Computed values

crystal, system, functional, remark, result
Cu occupying Si sites at the coincidence-lattice interface of tetragonal MoSi2(110) against N-terminated TiN(111), "solute replacing the most open Si atom, one per 0.71 nm², 4:9 surface-cell coincidence, 0.1° rotation, strain on TiN 0.9% and 0.6%", DFT (r2SCAN), "not checked against measurements; an idealized interface, with no sites tried inside the TiN", "segregation energy E_seg (zero: solute substituting in bulk MoSi2, negative: bound) -0.30 eV"
Co substituting for Mo at the coincidence interface of tetragonal MoSi2(110) with Si-terminated 3C-SiC(111), "substituting for Mo 1.4 Å from the interface plane, one solute atom per 0.71 nm², matched at 4:9 surface cells, rotated by 0.1°, SiC strained by -2% and -2.3%", DFT (r2SCAN), "not checked against measurements; an idealized interface, with no sites tried inside the SiC", "segregation energy E_seg (zero: solute substituting in bulk MoSi2, negative: bound) -1.97 eV"
Al substituting for Si at the coincidence interface of tetragonal MoSi2(110) with Ta-terminated WC-type TaN(0001), "area per solute 0.71 nm², supercell with 4:9 surface cells, rotation angle 0.1°, in-plane strains in TaN of 2.8% and 2.5%", DFT (PBEsol), "not checked against measurements; an idealized interface, with no sites tried inside the TaN", energy change on moving the solute from a substitutional site in bulk MoSi2 to the most stable segregation site -0.25 eV
As_Si at the (211) twin boundary in C11b MoSi2, "substitutional at the most open Si site, one solute per 0.85 nm²", DFT (r2SCAN), not checked against measurements, "segregation energy E_seg (zero: solute substituting in bulk MoSi2, negative: bound) -0.44 eV"
P substituting for Mo at the coincidence interface of tetragonal MoSi2(110) with β-Si3N4(0001), "substituting on the most open Mo site, one solute atom per 0.53 nm², matched at 3:1 surface cells, rotated by 29.9°, Si3N4 strained by 3.1% and 2.8%", DFT (r2SCAN), "not checked against measurements; an idealized interface, with no sites tried inside the Si3N4", "segregation energy E_seg (zero: solute substituting in bulk MoSi2, negative: bound) -4.73 eV"